Calculated properties

Co2Ni3 [I4/mmm], (110) surface, 6.9 Å film; PBEsol+DMFT; computed E_gap 0.00 eV
ordered Sn1.5Si5.5C [P3m1, No. 156]; DFT-LDA; average DOS within approximately ±0.4 eV of the Fermi level 0.140 states/eV per atom
Lu6AsS4 [Cmcm, No. 63]; r2SCAN meta-GGA; formation enthalpy -1.82 eV per atom
Fe5Pt5Pd2 [C2/m, No. 12]; SevenNet-0 (machine-learned potential); formation enthalpy -0.11 eV per atom